DFT results

compound  space group  system  theory  net magnetization [μB per atom]
PrOCl  P4/nmm  -  r2SCAN  0.67
Fe₆PtGe  P4/mmm  -2.4% strain applied along the [001] axis  r2SCAN  2.05
RbZnNiF6  Imma  -  PBE+U  0.00
Na2MnF6  Fm-3m  -  PBE  0.33